Simulation summary

a-Nb2Sr2O7/4H-SiC insulator-semiconductor interface by dielectric-dependent PBE0 (remark: a learned potential made the glass) => calculated energy gap of the insulator 5.905 eV
crystalline W3ZrN4 on amorphous Al2O3 with 2 O/nm² between them by r²SCAN with HSE06 band edges (remark: a learned potential made the glass; doubtful) => Φ_Bp 3.141 eV
a-HfO2 with a crystalline TaWN2 metal gate by r2SCAN (remark: a learned potential made the glass; this method failed its lab check) => effective workfunction Φ_eff 4.462 eV
Ag(001)–MgTiO3(10−14) (ilmenite structure) interface by r²SCAN+rVV10 => interlayer distance at the interface 1.78 Å
tetragonal AgAlS2(101) deposited on zinc-blende BeTe(110) by r²SCAN+rVV10 => work per unit area to separate the interface into two free surfaces 0.38 J/m^2, minimum atom–atom distance between film and substrate 2.09 Å, interface dipole potential step ΔV 0.40 eV
RuAl(110)–W-ended W2B(001) (CuAl2 structure) interface by r²SCAN+rVV10 => reversible work per unit area to separate the interface into two free surfaces 5.35 J/m^2, work of adhesion (lesser of the work of separation and twice the metal surface energy) 5.35 J/m^2, wetting angle θ 11 degrees, interlayer distance at the interface 2.29 Å
1T-PdTe2(0001) deposited on orthorhombic TiP2S6(110) by r²SCAN+rVV10 => minimum atom–atom distance between film and substrate 3.06 Å, interface dipole potential step ΔV -0.61 eV
Pm-3m AuZn(100) on R-3 ZnPdF6(12-32) by r²SCAN+rVV10 => minimum atom–atom distance between film and substrate 1.87 Å, interface dipole potential step ΔV -3.40 eV
junction between InAsP (P content 18.75%) and InAlAs (In content 75%), coherently strained to (001)-oriented GaSb by HSE06 with spin–orbit coupling => conduction band offset E_c(second layer) − E_c(first layer) 0.224 eV, valence band offset E_v(first layer) − E_v(second layer) 0.013 eV, calculated E_g(first layer) 0.393 eV, calculated E_g(second layer) 0.631 eV
cubic TaN(100) deposited on zircon-type HfSiO4(110) by r²SCAN+rVV10 => minimum atom–atom distance between film and substrate 2.12 Å, interface dipole potential step ΔV -0.47 eV
R-3m RbDyS2(10-14) on Pca21 HfO2(110) by r²SCAN+rVV10 => work per unit area to separate the interface into two free surfaces 1.01 J/m^2, minimum atom–atom distance between film and substrate 2.15 Å, interface dipole potential step ΔV 0.24 eV
Hf2Au on a Si(110) substrate by r²SCAN with HSE06 band edges (remark: this method failed its lab check) => Φ_Bn 0.33 eV, Φ_Bp 0.79 eV
GaSe(0001) (P6_3/mmc)/tetragonal Tb2O2Te(101) interface by r²SCAN+rVV10 with HSE06 band edges (remark: 4f levels left out) => valence band offset E_v(film) − E_v(substrate) -1.62 eV, conduction band offset E_c(film) − E_c(substrate) -1.59 eV
Ag(111)–SrF2(111) (fluorite structure) interface by r²SCAN+rVV10 (remark: this method failed a lab check: a work of adhesion's change between two substrates) => reversible work per unit area to separate the interface into two free surfaces 0.43 J/m^2, work of adhesion (lesser of the work of separation and twice the metal surface energy) 0.43 J/m^2, wetting angle θ 131 degrees
P-6m2 WN(0001) on P31c Si3N4(10-10) by r²SCAN+rVV10 (remark: this method failed a lab check: work of separation) => work per unit area to separate the interface into two free surfaces 3.82 J/m^2
monoclinic Te2O5(001)/monoclinic Nb2O5(100) interface by r²SCAN+rVV10 with HSE06 band edges => valence band offset E_v(film) − E_v(substrate) 0.27 eV, conduction band offset E_c(film) − E_c(substrate) -0.51 eV
Ca(111)–C(0001) (graphite structure) interface by r²SCAN+rVV10 => interlayer distance at the interface 2.36 Å
monoclinic Y2SiO5(11-1) deposited on tetragonal PtS(112) by r²SCAN+rVV10 => work per unit area to separate the interface into two free surfaces 1.16 J/m^2, minimum atom–atom distance between film and substrate 2.02 Å, interface dipole potential step ΔV -1.51 eV
Fddd RuAl2(001) on Fm-3m Rb2O(111) by r²SCAN+rVV10 with HSE06 band edges => valence band offset E_v(film) − E_v(substrate) 0.95 eV, conduction band offset E_c(film) − E_c(substrate) -1.20 eV
Pnma CaZrO3(010) on Fm-3m VN(100) by r²SCAN+rVV10 (remark: this method missed its lab check) => out-of-plane ε_∞ of the film 4.23
a-Al0.9Sc0.1O1.5/Ge insulator-semiconductor interface by r²SCAN with hybrid band edges (remark: a learned potential made the glass; this method failed its lab check) => conduction band offset E_c(insulator) − E_c(semiconductor) 2.637 eV, valence band offset E_v(semiconductor) − E_v(insulator) 3.746 eV
junction between GaAs and AlGaAs (Al content 31.25%), coherently strained to (001)-oriented GaAs by HSE06 with spin–orbit coupling => conduction band offset E_c(second layer) − E_c(first layer) 0.233 eV, valence band offset E_v(first layer) − E_v(second layer) 0.180 eV, calculated E_g(first layer) 1.304 eV, calculated E_g(second layer) 1.718 eV
interfacial Pd_W in WSi2(110)/Si(111), 1.95×10¹⁴ per cm² by r2SCAN (remark: another sort of site lies lower; an idealized interface; this method failed its lab check) => change in n-type Schottky barrier height (doped − undoped) 0.00 eV
Na(110)–Hf-ended SrHfO3(101) (orthorhombic perovskite structure) interface by r²SCAN+rVV10 with HSE06 band edges => Φ_Bn 0.96 eV